First-principles data

According to rev-vdW-DF2, Fe on Se's site in free-standing monolayer 2H-WSe2 (remark: such values missed their lab check) has a transition level above valence band (+1/0) of 0.53 eV, a transition level below conduction band (+1/0) of 1.07 eV, a transition level relative to the vacuum level (+1/0) of -4.78 eV, a transition level above valence band (0/-1) of 1.52 eV, a transition level below conduction band (0/-1) of 0.08 eV and a transition level relative to the vacuum level (0/-1) of -3.79 eV.